CuLa$_2$N$_3$ (Immm), under biaxial strain of +1.2% in the (100) plane; DFT-r2SCAN; unit cell dimension a 3.613 angstrom; cell length b 3.972 angstrom; unit-cell parameter c 12.76 angstrom; calculated density 6.955 g/cc; mean distance to the closest neighbouring atom 2.165 angstrom; d$_{min}$(Cu–first shell) 1.986 angstrom
Cu$_4$CdCaO$_6$ (Pmm2); DFT-r2SCAN; unit cell dimension a 4.032 angstrom; cell length b 10.11 angstrom; unit-cell parameter c 3.539 angstrom; calculated density 5.786 g/cc; mean distance to the closest neighbouring atom 1.940 angstrom; d$_{min}$(O–first shell) 1.867 angstrom
WNbTa$_2$Se$_8$ (Pmm2), under biaxial strain of +4.5% in the (010) plane; r2SCAN+rVV10; unit cell dimension a 3.573 angstrom; cell length b 12.79 angstrom; unit-cell parameter c 6.210 angstrom; calculated density 7.436 g/cc; mean distance to the closest neighbouring atom 2.604 angstrom; d$_{min}$(Ta–first shell) 2.593 angstrom
Cr$_5$Ge$_3$C (P6$_3$/mcm), [0001] axis strained uniaxially by -2.4%; DFT-PBEsol; unit cell dimension a 7.048 angstrom; unit-cell parameter c 4.789 angstrom; calculated density 7.896 g/cc; mean distance to the closest neighbouring atom 2.231 angstrom; d$_{min}$(C–first shell) 1.979 angstrom; longest center-to-vertex distance in the C coordination polyhedron 1.979 angstrom